First-principles data

HSE06 on r²SCAN geometries run on amorphous Ga-Zn-O with Ga:Zn = 5:1, Ga atom (bonded to 4 O; 2.46 Å from the defect) at an O vacancy with two H 2.7 and 4.2 Å away (charge +2; as one H on metal and a hydroxyl; the missing O was bonded to 3 Ga; the metals nearest to the vacant site are Ga at 2.0 Å, Ga at 2.1 Å, Ga at 2.4 Å, Ga at 2.8 Å and Ga at 3.4 Å) (remark: such values missed their lab check; a learned potential made the glass; the sign means little, as η is near 1) finished: ⁷¹Ga quadrupolar coupling constant C_Q = -17.7 MHz
PBEsol on rescaled r²SCAN geometries run on excess nitrogen atom in a-Ru70Ta30, in one cell, at the most stable site, with nearby atoms Ta 2.00, Ta 2.03, Ta 2.05, Ru 2.21, Ru 2.29 Å away, without zero-point energy (remark: not checked against measurements; the glass itself settled at a site, which makes this unsure; a most stable site has a host atom moved to another place, and a lower one may have been missed; a learned potential made the glass) finished: solution energy per atom at the most stable site relative to N2 gas = -0.82 eV
r²SCAN+rVV10 run on a free-standing (101) film of 8 cation layers cut from polar orthorhombic (Pca21) HfO2, polar axis c, with 3 HCl taken up on each face per 36 Å² cell (remark: not checked against measurements; it may have no barrier to the lower form; only metastable) finished: relaxation of the metal-layer spacing d_1,2 compared with the bulk crystal (first layer on the positive side of the polarization) = 3.2 %, relaxation of the metal-layer spacing d_2,3 compared with the bulk crystal (first layer on the positive side of the polarization) = 16.8 %, relaxation of the metal-layer spacing d_3,4 compared with the bulk crystal (first layer on the positive side of the polarization) = -7.7 %, relaxation of the metal-layer spacing d_4,5 compared with the bulk crystal (first layer on the positive side of the polarization) = 2.9 %, relaxation of the metal-layer spacing d_5,6 compared with the bulk crystal (first layer on the positive side of the polarization) = 1.3 %, relaxation of the metal-layer spacing d_6,7 compared with the bulk crystal (first layer on the positive side of the polarization) = 1.4 %
r²SCAN+rVV10 run on Sn at the coincidence interface of Cu(111) with two sheets of 2H-MoS2, one solute atom per 1.04 nm², matched at 19:12 surface cells, rotated by 6.6°, MoS2 strained by -0.2% and -0.2% (remark: the same calculation in r2SCAN missed its lab check; an idealized interface, with no sites tried inside the MoS2) finished: free-surface minus interface segregation energy per solute atom (Rice-Wang, negative = embrittling), with the solute on the Cu fracture surface = -1.61 eV, solute-induced change in work of separation, with the solute on the Cu side after fracture = -0.25 J m-2
HISS run on O dangling bond (backed by one Si) with added OH near the interface of SiO2 on the polar faces of 4H-SiC, 3.3 Å into the amorphous SiO2 from interface 1, the Si face, (0001), of 4H-SiC against SiO2 (remark: one site in one model; the site was built around H, so may be tight; a lower structure may be missing; not checked against measurements) finished: E_bind (>0 = bound) relative to free OH•, charge 0 before and after = 1.98 eV, binding energy (positive if bound) relative to a free OH radical (Fermi level at the VBM of 4H-SiC) = 1.98 eV, binding energy (positive if bound) relative to a free OH radical (Fermi level at mid-gap of 4H-SiC) = 1.67 eV, binding energy (positive if bound) relative to a free OH radical (Fermi level at the CBM of 4H-SiC) = -0.16 eV
G0W0@ωB97X-D3(BJ)//ωB97X-D3(BJ) run on gaseous B(OH)2, name: dihydroxoboron (remark: not checked against measurements) finished: vertical ionization energy from occupied level 1 (counted from the HOMO, degenerate levels as one) = 8.6 eV, vertical ionization energy from occupied level 2 (counted from the HOMO, degenerate levels as one) = 12.8 eV, vertical ionization energy from occupied level 3 (counted from the HOMO, degenerate levels as one) = 14.5 eV, vertical ionization energy from occupied level 4 (counted from the HOMO, degenerate levels as one) = 14.6 eV, vertical ionization energy from occupied level 5 (counted from the HOMO, degenerate levels as one) = 15.0 eV, vertical ionization energy from occupied level 6 (counted from the HOMO, degenerate levels as one) = 15.8 eV
RPBE on r²SCAN geometries run on TiSi (space group Pnma), Bi on Ti's site, rich limits set by the pure elements or spontaneous vacancies, ignoring other compounds (remark: not checked against measurements) finished: dissolution energy of Bi from bulk Bi (Ti-rich) = 5.47 eV, dissolution energy of Bi from bulk Bi (Si-rich) = 3.99 eV
transition-state theory on PBEsol with r²SCAN+rVV10's prefactor run on O adatom on Rh(100) (remark: the same calculation in r2SCAN+rVV10 missed its lab check on barriers) finished: adatom hop rate per path along the easy diffusion direction at 25 °C = 2.3e+08 s⁻¹, adatom hop rate per path along the easy diffusion direction at 100 °C = 1.5e+09 s⁻¹, adatom hop rate per path along the easy diffusion direction at 250 °C = 1.2e+10 s⁻¹, adatom hop rate per path along the easy diffusion direction at 400 °C = 3.9e+10 s⁻¹
RPBE//r²SCAN+rVV10 run on Si0.5Ge0.5(100)-(2×1), with one H on each dimer atom, etch step (*Ge)2(*SiH)Ge• + CH2F2(g) → (*Ge)2(*SiH)GeF + CH2F(g) (the dangling bond taking F from CH2F2), 1.22 nm² cell (remark: r2SCAN+rVV10 missed its lab check on barriers; one random arrangement of the alloy; semilocal DFT tends to lower or remove radicals' barriers) finished: activation barrier relative to the adsorbed reactants = 1.02 eV, energy of the transition state with respect to the infinitely separated reactants = 1.19 eV, backward activation energy E_a,b (adsorbed products as reference) = 0.61 eV, overall energy barrier (largest increase from any state to a subsequent one, including desorption) = 1.19 eV
r²SCAN on HSE06 geometries run on ordered Hf0.5Zr0.5O2 (space group No. 7), platinum-on-hafnium substitution (Pt_Hf), polar orthorhombic phase, Hf and Zr in alternate (001) planes, charge -3, spin 1/2, about C1 symmetry, nucleus: O with 1 Pt at 2.00 Å, 2 Zr at 2.04 to 2.44 Å and 1 Hf at 2.20 Å, 2.0 Å from the atom with the most spin, mean of 2 alike (remark: this charge is never the stable one) finished: C_Q(¹⁷O) = -4.46 MHz, net unpaired spin inside the atomic Voronoi polyhedron = 0.018 electrons
PBEsol run on cubic gold (space group No. 225), Zn on Au's site at the 1/2⟨110⟩ 60° dislocation, Burgers vector 1/2⟨110⟩, line along ⟨110⟩, glide plane (111), one defect per 8.7 Å of line (remark: the same calculation in r2SCAN missed its lab check in other metals) finished: dislocation binding energy E_b (E_b > 0 means attraction) = 0.11 eV
PBEsol run on orthorhombic titanium disilicide (space group No. 70), randomly placed Hf atoms on Ti sites, 6.2 per 100 lattice sites, or 19% of the Ti sites finished: density = 5.00 g cm⁻³, (V − V_perfect)/V_perfect at equal number of lattice sites (uncertainty ≥ 0.5 pp) = 3.0 %
transition-state theory on RPBE run on single Pt adatom at a type-A step edge (square microfacet) of Co(0001) (remark: the same calculation in r2SCAN+rVV10 missed its lab check on barriers) finished: downhill hop rate across the step edge, per path, 25 °C = 5.6 s⁻¹, downhill hop rate across the step edge, per path, 100 °C = 1100 s⁻¹, downhill hop rate across the step edge, per path, 250 °C = 490000 s⁻¹, downhill hop rate across the step edge, per path, 400 °C = 1.4e+07 s⁻¹
r²SCAN with half a core hole run on amorphous In-Ga oxide (In:Ga = 1:2), O atom (neighbours Ga at 1.94 Å (which has 5 O), In at 2.20 Å (6 O), In at 2.22 Å (5 O), In at 2.46 Å (5 O); 1.55 Å from the defect) at an O vacancy (charge 0; the missing O was bonded to 2 In and 1 Ga; nearest metals Ga at 1.6 Å, In at 1.7 Å, In at 2.7 Å, In at 2.9 Å and Ga at 3.4 Å), 1 eV broadening, energy scale calibrated to ZnO's measured peak (remark: not checked against measurements; a learned potential made the glass) finished: absolute height of the 1st of 5 peaks in the oxygen K-edge absorption spectrum = 0.64 Mb, σ_abs at O K-edge peak 2 of 5 = 1.01 Mb, peak absorption cross section σ_peak at the oxygen K edge (3rd peak out of 5) = 0.67 Mb, O K-edge XAS peak cross-section (peak 4 of 5) = 0.75 Mb, O K-edge XAS peak cross-section (peak 5 of 5) = 0.54 Mb
LDA on rescaled PBEsol geometries run on moly disilicide, step along [1-10] on the (110) surface, C11b structure, unreconstructed, one layer high, from the vicinal (3 3 -2) surface with terraces 11.7 Å wide, third lowest-energy edge termination in PBEsol at midway chemical potentials, whose least coordinated atom is Mo with 5 neighbours, with 1 fewer Si atom per period than the crystal and its terraces would have (remark: such dipoles came out smaller than the few measured ones) finished: step-edge dipole p_step per unit cell along the step (positive if the work function drops) = 0.488 D
rev-vdW-DF2 run on reaction Sc(MeCp)3* → Sc(cyclo[C(CH2)CHCHCHCH])(MeCp)2* + H* on Al/Sc-terminated Al3Sc(111) precovered with 15.3 Al per nm², 2.03 nm² cell (remark: this method missed its lab check on clean surfaces' barriers; the surface itself rearranges; it binds differently on the clean surface) finished: difference in gas-referenced transition-state energy between the covered and clean surfaces (covered − clean) = 0.05 eV